Simulation summary

η-UO3, (100) face, slab thickness = 5.2 Å by N12 (remark: doubtful: it includes the strain energy of another functional's geometry) -> surface energy 0.3 J m⁻²
Pd7AlGe2 (I4/mmm), (100) surface, 8.0 Å film by PET-MAD-S 1.6 (machine-learned potential) -> surface energy 1.4 J m⁻²
Hf2ZrVN4 (R3m), (11-20) face, slab thickness = 6.3 Å by vdW-DF-cx (remark: doubtful: it includes the strain energy of another functional's geometry) -> surface energy 3.0 J m⁻²
Nb6Mo5Ru (Immm), (001) surface, 20.3 Å film by MS-PBEl (remark: doubtful: it includes the strain energy of another functional's geometry) -> surface energy 2.8 J m⁻²
IrCo (P-3m1), (10-11) face, slab thickness = 4.4 Å by DFT-PBEsol -> surface energy 3.2 J m⁻²
rutile VO2, (101) face, slab thickness = 11.9 Å by DFT (LDA) (remark: doubtful: it includes the strain energy of another functional's geometry) -> surface energy 1.3 J m⁻²
SrMgPdGe2 (I-4m2), (100) face, slab thickness = 6.4 Å by HSE12s (remark: doubtful: it includes the strain energy of another functional's geometry) -> surface energy 1.0 J m⁻²
Ag2SiTe3 (Cmc21), (010) face, slab thickness = 3.8 Å by PET-OMat-S (machine-learned potential) -> surface energy 0.2 J m⁻²
GaAlB2P4 (Cm), (010) face, slab thickness = 8.7 Å by vdW-DF-cx (remark: doubtful: it includes the strain energy of another functional's geometry) -> surface energy 1.1 J m⁻²
BiMnO3 (Pnma), (001) surface, 8.1 Å film by DFT-PBEsol -> surface energy 0.7 J m⁻²
FeCoPt2 (Cm), (010) surface, 5.4 Å film by DFT-PBEsol -> surface energy 2.4 J m⁻²
Au2GaSn2 (Cmc21), (010) surface, 13.0 Å film by r²SCAN+rVV10 -> surface energy 0.8 J m⁻²
avogadrite (KBF4), (100) face, slab thickness = 8.6 Å by r²SCAN+rVV10 -> surface energy 0.4 J m⁻²
Pd2Te3 (R-3m), (11-20) face, slab thickness = 6.0 Å by DFT-HSE06 (remark: doubtful: it includes the strain energy of another functional's geometry) -> surface energy 0.5 J m⁻²
Au2SiTe4 (I-42m), (101) face, slab thickness = 5.2 Å by PET-OMat-S (machine-learned potential) -> surface energy 0.1 J m⁻²
PbHg4Se5 (Imm2), (100) face, slab thickness = 8.8 Å by DFT-r2SCAN -> surface energy 0.2 J m⁻²
Ba2ZnNAs (P21/m), (010) face, slab thickness = 4.1 Å by DFT-PBEsol -> surface energy 0.6 J m⁻²
La2Y3 (R-3m), (10-11) face, slab thickness = 9.3 Å by vdW-DF-cx (remark: doubtful: it includes the strain energy of another functional's geometry) -> surface energy 1.2 J m⁻²
Y2Ge5 (Pmmn), (100) face, slab thickness = 9.7 Å by vdW-DF3-opt1 (remark: doubtful: it includes the strain energy of another functional's geometry) -> surface energy 1.2 J m⁻²
Mg3Y3Cu2Ga (P-62m), (10-10) face, slab thickness = 6.4 Å by DFT-PBEsol -> surface energy 1.3 J m⁻²
WO2 (Fm-3m), (111) face, slab thickness = 14.1 Å by vdW-DF3-opt2 (remark: doubtful: it includes the strain energy of another functional's geometry) -> surface energy 1.3 J m⁻²
TiTa2Ru4Al (P4/mmm), (110) face, slab thickness = 10.9 Å by r²SCAN+SOC (remark: doubtful: it includes the strain energy of another functional's geometry) -> surface energy 2.4 J m⁻²
NiSbTe (P213), (001) face, slab thickness = 9.4 Å by DFT-PBEsol -> surface energy 0.6 J m⁻²
YbCeSe3 (Cmcm), (100) face, slab thickness = 4.0 Å by BEEF-vdW (remark: doubtful: it includes the strain energy of another functional's geometry) -> surface energy 0.4 J m⁻²